r²SCAN gives SrCaZnP2 (space group Cmc21) an a-axis length of 4.150 Å, a lattice constant b of 16.20 Å, a unit cell dimension c of 6.959 Å, a density of 3.622 g/cc and a mean distance to the closest neighbouring atom of 2.669 Å.
PBEsol predicts that Cu₂GeO₃ (space group Cm) has an E_f of -0.81 eV/atom.